BaAuSnBi [Cmcm] | r2SCAN | volume: 31.2 A^3/atom
HfTaN3 [Pmm2] | r2SCAN | volume: 10.8 A^3/atom
ScTa3N6 [R-3] | r2SCAN | volume: 11.7 A^3/atom
CuNb2Se4 [P3m1] | r2SCAN+D4 | volume: 20.4 A^3/atom
La2YGa [P4/mmm] | r2SCAN+rVV10 | volume: 28.2 A^3/atom
TiPd3Cd2H [P4/mmm] | PBEsol | volume: 14.0 A^3/atom
La2In [P63/mmc] | r2SCAN | volume: 33.1 A^3/atom
LaCo2B2 [I4/mmm] | r2SCAN | volume: 13.2 A^3/atom